[DFT-r2SCAN] rhombohedral C3N4OTi8 (R-3m): absorption of a small sphere in water (400 to 700 nm) = 24 μm²/μm³, absorption of a small sphere in water (700 to 1350 nm) = 7.0 μm²/μm³
[r²SCAN+rVV10] tetragonal Ag2AlMgSe4 (I-4): absorption of a small sphere in water (400 to 700 nm) = 3.3 μm²/μm³, absorption of a small sphere in water (700 to 1350 nm) = 12 μm²/μm³
[DFT-r2SCAN] trigonal P3ScY2 (P-3m1): absorption of a small sphere in water (400 to 700 nm) = 12 μm²/μm³, absorption of a small sphere in water (700 to 1350 nm) = 4.1 μm²/μm³
[DFT-r2SCAN] tetragonal AuRh3Y4 (P4/mmm): absorption of a small sphere in water (400 to 700 nm) = 25 μm²/μm³, absorption of a small sphere in water (700 to 1350 nm) = 6.7 μm²/μm³
[DFT-r2SCAN] tetragonal AsCrNdO (P4/nmm): absorption of a small sphere in water (400 to 700 nm) = 9.6 μm²/μm³, absorption of a small sphere in water (700 to 1350 nm) = 10 μm²/μm³
[DFT-r2SCAN] C49 Ge2Ti: absorption of a small sphere in water (400 to 700 nm) = 8.5 μm²/μm³, absorption of a small sphere in water (700 to 1350 nm) = 3.4 μm²/μm³
[DFT-r2SCAN] tetragonal Bi3Pd12Sb (P4/mmm): absorption of a small sphere in water (400 to 700 nm) = 13 μm²/μm³, absorption of a small sphere in water (700 to 1350 nm) = 4.1 μm²/μm³
[DFT-r2SCAN] tetragonal Al2Sn2Sr (I4/mmm): absorption of a small sphere in water (400 to 700 nm) = 7.6 μm²/μm³, absorption of a small sphere in water (700 to 1350 nm) = 3.9 μm²/μm³
[DFT-r2SCAN] orthorhombic AlPt3Y3 (Cmcm): absorption of a small sphere in water (400 to 700 nm) = 26 μm²/μm³, absorption of a small sphere in water (700 to 1350 nm) = 5.5 μm²/μm³
[DFT-r2SCAN] Ta3Ru2Pt (Cmmm): absorption of a small sphere in water (400 to 700 nm) = 9.7 μm²/μm³, absorption of a small sphere in water (700 to 1350 nm) = 5.1 μm²/μm³
[DFT-r2SCAN] orthorhombic GeIrTb (Pnma): absorption of a small sphere in water (400 to 700 nm) = 13 μm²/μm³, absorption of a small sphere in water (700 to 1350 nm) = 5.6 μm²/μm³
[DFT-r2SCAN] orthorhombic Ga3PdRu2 (Cmmm): absorption of a small sphere in water (400 to 700 nm) = 14 μm²/μm³, absorption of a small sphere in water (700 to 1350 nm) = 6.1 μm²/μm³